Simulation summary

HSE06+D3 gives indium aluminum antimonide (InAl3Sb4) (space group P-43m) a calculated band gap of 1.5 eV.